According to PET-OMat-S (machine-learned potential), Pb7S5Te2 (C2/m) (remark: without LO-TO splitting) has a highest-frequency Γ mode without LO–TO splitting of 204 cm⁻¹.